## Re₂C [P6₃/mmc, No. 194]
r²SCAN results
(ρλ)_max (worst transport axis): 16.0 ×10⁻¹⁶ Ω m²

## ZrTi₂NiPd₃As₄ [Pm, No. 6]
r²SCAN results
(ρλ)_max (worst transport axis): 219 ×10⁻¹⁶ Ω m²

## Y₂Pt₃CuGa₄ [P4̄m2, No. 115]
r²SCAN results
(ρλ)_max (worst transport axis): 34.1 ×10⁻¹⁶ Ω m²

## InHfTe2 [R3m]
r2SCAN+rVV10 results
(ρλ)_max (worst transport axis): 58.1 ×10⁻¹⁶ Ω m²

## Mg2Pd8As [Immm]
r²SCAN results
(ρλ)_max (worst transport axis): 19.6 ×10⁻¹⁶ Ω m²

## Zr₈Pd₃Zn [P4/mmm, No. 123]
r²SCAN results
(ρλ)_max (worst transport axis): 26.9 ×10⁻¹⁶ Ω m²

## Ca₃Zn₄Al₂ [C2/m, No. 12]
r²SCAN results
(ρλ)_max (worst transport axis): 23.9 ×10⁻¹⁶ Ω m²

## Nd2PdGa12 [P4/nbm]
r²SCAN results
(ρλ)_max (worst transport axis): 49.3 ×10⁻¹⁶ Ω m²

## Sr3Ga2Si4 [C2/m]
r²SCAN results
(ρλ)_max (worst transport axis): 207 ×10⁻¹⁶ Ω m²

## Zr₂CoPdCu₂In₂ [P4̄m2, No. 115]
r²SCAN results
(ρλ)_max (worst transport axis): 31.0 ×10⁻¹⁶ Ω m²

## Mg₅In₄Ga [P4/mmm, No. 123]
r²SCAN results
(ρλ)_max (worst transport axis): 9.87 ×10⁻¹⁶ Ω m²

## Mg₆Pd₂Ga [Immm, No. 71]
r²SCAN results
(ρλ)_max (worst transport axis): 20.4 ×10⁻¹⁶ Ω m²

## Sr₂Ni₇P₄ [Pmn2₁, No. 31]
r²SCAN results
(ρλ)_max (worst transport axis): 48.0 ×10⁻¹⁶ Ω m²

## MgAgAu₂ [I4/mmm, No. 139]
r²SCAN results
(ρλ)_max (worst transport axis): 9.34 ×10⁻¹⁶ Ω m²

## Ca2Pd3Ge [R-3m]
r²SCAN results
(ρλ)_max (worst transport axis): 27.6 ×10⁻¹⁶ Ω m²

## Mg4Ga3 [P63/m]
r²SCAN results
(ρλ)_max (worst transport axis): 13.9 ×10⁻¹⁶ Ω m²